[DFT (PBEsol)] Si3C (Imm2), (110) surface, 6.5 Å film: specific surface energy = 1.60 J/m^2
[MACE-MPA-0 (machine-learned potential)] zirconium(IV) oxide (Pca21), (100) slab, d_slab = 10.5 Å: specific surface energy = 0.96 J/m^2; vs lab value: ZrO2 (monoclinic, P21/c): mean surface energy = 1.9 J/m² (surface enthalpy, derived from experimental data)
[SevenNet-0 (machine-learned potential)] HfWTe8 (P422), (100) surface, 6.6 Å film: specific surface energy = -0.02 J/m^2
[CHGNet 0.3.0 (machine-learned potential)] lanthanum yttriate (P3m1), (11-20) slab, d_slab = 7.6 Å: specific surface energy = 0.80 J/m^2
[DFT (PBEsol)] InScN2 (R-3m), (11-20) slab, d_slab = 4.9 Å: specific surface energy = 2.41 J/m^2
[WC] TaScBa2S6 (R-3), (11-20) slab, d_slab = 14.1 Å (remark: doubtful: it includes the strain energy of another functional's geometry): specific surface energy = 0.53 J/m^2
[DFT (r2SCAN)] K (Im-3m), (111) surface, 21.2 Å film (remark: doubtful: it includes the strain energy of another functional's geometry): specific surface energy = 0.16 J/m^2; vs lab value: K (bcc, Im-3m): mean surface energy = 0.149 J/m²
[PET-OMat-S (machine-learned potential)] HgGeNAs (P3m1), (11-20) surface, 3.9 Å film: specific surface energy = 0.23 J/m^2
[DFT (PBEsol)] SiGeC2 (P4/mmm), (110) surface, 4.2 Å film (remark: doubtful: it includes the strain energy of another functional's geometry): specific surface energy = 1.19 J/m^2
[DFT (r2SCAN)] NbTaMgO6 (P-421m), (100) slab, d_slab = 7.1 Å: specific surface energy = 1.19 J/m^2
[DFT (PBEsol)] In2BrI (Amm2), (010) slab, d_slab = 9.3 Å: specific surface energy = 0.15 J/m^2
[DFT (PBEsol)] RuSrBaO4 (I4mm), (100) slab, d_slab = 7.8 Å: specific surface energy = 1.04 J/m^2
[PET-OMAD-S (machine-learned potential)] Sn2Ge3SeTe4 (Cm), (010) slab, d_slab = 8.5 Å: specific surface energy = 0.29 J/m^2
[SevenNet-0 (machine-learned potential)] MoZrP (P-62m), (10-10) slab, d_slab = 11.9 Å: specific surface energy = 1.84 J/m^2
[DFT (PBE)] AgNi (P-6m2), (11-20) slab, d_slab = 8.2 Å: specific surface energy = 0.98 J/m^2
[DFT (LDA)] CrTiSb2 (P-3m1), (10-10) slab, d_slab = 14.0 Å (remark: doubtful: it includes the strain energy of another functional's geometry): specific surface energy = 1.40 J/m^2
[DFT (LDA)] body-centered cubic molybdenum, (001) slab, d_slab = 7.8 Å (remark: doubtful: it includes the strain energy of another functional's geometry): specific surface energy = 3.76 J/m^2; vs lab value: Mo (bcc, Im-3m): mean surface energy = 2.2 J/m²
[DFT (PBEsol)] Al2VSc (Pmmm), (110) slab, d_slab = 6.9 Å: specific surface energy = 1.59 J/m^2
[DFT (PBE)] TiHfN2 (P4/nmm), (100) slab, d_slab = 6.3 Å: specific surface energy = 2.62 J/m^2
[DFT (LDA)] MoW2Si6 (C222), (001) slab, d_slab = 19.7 Å: specific surface energy = 2.32 J/m^2
[vdW-DF-cx] c-boron nitride, (110) slab, d_slab = 12.7 Å (remark: doubtful: it includes the strain energy of another functional's geometry): specific surface energy = 3.40 J/m^2
[PET-MAD-S 1.6 (machine-learned potential)] 2H delafossite copper(I) gallium oxide, (10-10) slab, d_slab = 10.2 Å: specific surface energy = 0.87 J/m^2
[DFT (PBEsol)] wurtzite gallium mononitride (P63mc), (10-10) slab, d_slab = 5.5 Å: specific surface energy = 1.62 J/m^2
[PET-MAD-S 1.6 (machine-learned potential)] pyrite-type ruthenium ditelluride, (001) slab, d_slab = 12.8 Å: specific surface energy = 0.92 J/m^2